crystal, space group, case, functional, result, measured
LiIrAl₂, Fm3̄m, -, DFT-PBE, net magnetization 0.0 μB per atom, -
RaPtP, P213, -, DFT-r2SCAN, volume 25 A^3/atom, -
Sr₃(BO₃)As, P6₃/mmc, -, DFT-r2SCAN, volume 20 A^3/atom, -
CsCaAs, P4/nmm, -, r2SCAN+rVV10, net magnetization 0.0 μB per atom, -
tetragonal yttrium oxyfluoride, P4/nmm, -, DFT-r2SCAN, mass per unit volume 5.14 g/cm³; energy relative to competing phases 17 meV atom⁻¹; E_coh 6.81 eV per atom, YOF (phase not stated): density = 5.18 g/cm³
BaCu₄Se₃, Cmcm, -, DFT-r2SCAN, ΔH_f -0.7 eV per atom, -
Ca3Mg4Ge4, Immm, (011) surface, DFT-r2SCAN, work function 3.2 eV, -
"crystal of MoS₂ grown at anion share 0.9 and a temperature of 1100 °C, with niobium doping of 10^20.7 per cm³", -, -, VASP (PBEsol with hybrid band edges), log₁₀ of the valence-band hole concentration in cm⁻³ 20.70; acceptor level measured from the valence-band edge 0.177 eV; chemical-potential supersaturation 0.102 eV, -